Task: estimate the GGA-PBEsol result for Si diffusion along the Σ3 (111)[1-10] symmetric tilt grain boundary in bcc Mo (remark: the same calculation in r2SCAN missed its lab check).
Answer: E_seg relative to the most stable bulk Mo site (negative = bound) -0.81 eV